gas-phase formation of MoClI3 and HI from MoI4 and HCl by protonolysis by CCSD(T)//ωB97X-D3(BJ) (remark: the same calculation in ωB97M-V missed its lab check on transition metals' reaction enthalpies) => enthalpy change from reactants to products at 298 K 17.1 kJ/mol
the reaction Ru(cyclo[C(CHCH3)CHCHCHCHCH])(chd)* → Ru(chd)* + cyclo[C(CHCH3)CHCHCHCHCH]* on Ru(0001), chd: 1,3-cyclohexadiene by rev-vdW-DF2 (remark: the barrier may be too low, as DFT didn't follow the whole path) => stretched Ru-C bond length in the TS geometry (bond breaking) 2.83 angstrom, magnitude of the imaginary frequency at the transition state in the rigid-slab approximation 35 cm^-1, net Bader charge of the adsorbate at the transition state -0.67 e, ZPE correction to E_a,fwd 0.01 eV
gaseous RhHCl2, name: dichlorohydridorhodium by binary-encounter-Bethe (BEB) theory on G0W0 levels//ωB97X-D3(BJ) (remark: not checked against measurements; a ground state's spin is unsure) => total electron-impact ionization cross section at 12 eV 0.296 Å², total electron-impact ionization cross section at 15 eV 2.01 Å², total electron-impact ionization cross section at 20 eV 5.13 Å², total electron-impact ionization cross section at 30 eV 9.10 Å², total electron-impact ionization cross section at 50 eV 12.2 Å², total electron-impact ionization cross section at 70 eV 12.8 Å²
H_i near the HfO2/GaN(0001) interface, 3.9 Å into the amorphous HfO2 from interface 1, the Ga face, (0001), of GaN against HfO2, bonded to 1 O at charge +1, bonded to 3 Hf at charge -1, Fermi level at the VBM of GaN, against H2 molecules by HISS (remark: one site in one model; includes a wider rearrangement of the stack; not checked against measurements) => defect formation energy E_f for q = +1 -5.40 eV
H-decorated B_Si near the interface of SiO2 on Si(001), interface model 3, 7.7 Å into the Si from interface 1 by r2SCAN meta-GGA (remark: one site in one model; one charge is only metastable; the same calculation in HSE06 missed its lab check) => ε(0/-1) − E_VBM, Si 0.96 eV
reaction MoCp2Cl2* → MoCpCl2* + (Cp)* on Mo(110) precovered with 11.4 H per nm², 1.75 nm² cell by RPBE//rev-vdW-DF2 (remark: the clean surface's value is doubtful; the clean surface was searched harder than the layer; DFT didn't follow the whole path; it binds differently on the clean surface) => coverage-induced shift of the transition-state energy from its clean-surface value, both relative to the gas phase 1.87 eV
In-Zn-O in the amorphous phase (In:Zn at. ratio 1:2), Zn atom (bonded to 4 O; 3.54 Å from the defect) at an O vacancy holding two H (charge 0; as two H on metals; the missing O was bonded to 1 In and 3 Zn; nearest metals Zn at 1.9 Å, Zn at 2.0 Å, In at 2.1 Å, Zn at 2.7 Å and Zn at 2.9 Å) by r2SCAN meta-GGA (remark: not checked against measurements; a learned potential made the glass; with the core hole its sign may differ) => initial-state Zn 1s core-level binding energy shift relative to the Zn average in the defect-free film 0.56 eV, defect-induced initial-state shift in the Zn 1s binding energy of the same atom 0.01 eV
gas-phase abstraction Pt(MeCp)(CH3)3 + O → Pt(MeCp)(CH2)(CH3)2 + OH by transition-state theory with Eckart tunneling on PBE0-D3(BJ)//ωB97X-D3(BJ) (remark: not checked against measurements) => log₁₀[k_∞(100 °C)/(cm³ molec⁻¹ s⁻¹)] -9.9, log₁₀[k_∞(200 °C)/(cm³ molec⁻¹ s⁻¹)] -10.4, log₁₀[k_∞(300 °C)/(cm³ molec⁻¹ s⁻¹)] -10.7, log₁₀[k_∞(400 °C)/(cm³ molec⁻¹ s⁻¹)] -10.9
amorphous As2Se3, reaction Se-Se + H2O → Se-OH + H-Se of one molecule with one Se-Se bond, at one 2.46 Å bond picked for a low transition state, with the attacked Se bonded to 1 As and 1 Se, and the leaving Se to 1 As and 1 Se at an angle of 80° to the bond by r2SCAN+rVV10 (remark: barely checked against measurements; a learned potential made the glass; probably about 0.2 eV too low, to judge by coupled cluster on molecules) => ΔE‡ (relative to the separated gas molecule and glass) 1.15 eV, ΔE‡ relative to the molecule's lowest minimum beside the bond 1.38 eV
the gas-phase dissociation P(NH2)(NHtBu)2 → P(NH2)(NHtBu) + NHtBu by B2GP-PLYP-D3(BJ)//ωB97X-D3(BJ) (remark: not checked against measurements) => D_0 3.19 eV
hexagonal gallium nitride, scandium replacing gallium paired with an interstitial fluorine atom (Sc_Ga–F_i), charge 0, spin 1/2, about Cs symmetry, nucleus: Ga with 4 N at 1.89 to 1.96 Å, 1.89 Å from the atom with the most spin by HSE06 hybrid DFT (remark: this charge is never the stable one) => ⁶⁹Ga quadrupole coupling constant 17.9 MHz, quadrupolar asymmetry parameter η_Q 0.34, integrated spin magnetization in the atom's Voronoi volume -0.003 electrons, net s-electron spin within the atom's projector augmented-wave sphere -0.006 electrons, l = 1 component of the spin population in the atom's PAW sphere -0.009 electrons, atomic d spin population ρ_d (PAW sphere) 0.011 electrons
diamond cubic silicon, carbon substitutional paired with an interstitial nitrogen atom (C_Si–N_i), net spin 1 μB at charge 0 and 0 μB at charge -1 by HISS (remark: such barriers missed their lab check, and real ones can be far lower) => classical e⁻ capture barrier (CCD curve crossing, q_initial = 0) 0.01 eV, Marcus-theory energy barrier to electron capture, initial charge 0 0.01 eV, nonradiative hole capture barrier in the Marcus approximation, charge state -1 before capture 1.63 eV
second transition state in the aqueous cleavage of the Si-O bond of Si(NH2)3-OSiH3 (a cluster model of silicon oxynitride) by HF2⁻ with NH4⁺, 3 further explicit waters, etchant at 1 mol/L, its parts already together, associative path; at this point: H transfer by B3LYP-D4/C-PCM => Si-O bond distance (bond to the leaving group) 1.670 angstrom, imag. freq. (abs. value) 1078 cm^-1
OsAl (Pm-3m), In on Os's site by r2SCAN meta-GGA (remark: not checked against measurements) => heat of solution of indium (references: bulk In and bulk Os) 1.09 eV
hydrogenated amorphous silicon carbide (SiC:H) with 42% H (modelled as Si40C44H60), reaction Si-C + HCl → Si-Cl + H-C of one molecule with one Si-C bond, at one 1.95 Å bond picked as typical, with the attacked Si bonded to 1 H and 3 C, and the leaving C to 4 Si at angles of 108°, 109° and 110° to the bond, at the transition state by r2SCAN+rVV10 (remark: the glass is a bond-switching model; the highest of 2 saddles; a higher saddle may lie on the way) => QTAIM charge of the attacked Si center 2.71 e, net atomic charge of the leaving C from Bader analysis -2.34 e, AIM charge on the chlorine atom from the reactant molecule -0.57 e, QTAIM charge of the transferred H atom 0.30 e
hydrogen-terminated 4H-SiC(0001) with one Si-H bond per top-layer Si atom, etch step (*C)3Si• + BCl3(g) → (*C)3SiCl + BCl2(g) (the dangling bond taking Cl from BCl3), 0.98 nm² cell by r2SCAN+rVV10 (remark: on the hexagonally stacked one of this polytype's two terraces) => ZPE correction to the activation energy from the adsorbed state -0.03 eV, zero-point vibrational energy (ZPVE) contribution to the transition state energy relative to isolated reactants -0.02 eV, ZPE(adsorbed reactant state) − ZPE(separated reactants) 0 eV, change in zero-point energy from isolated reactants to isolated products -0.03 eV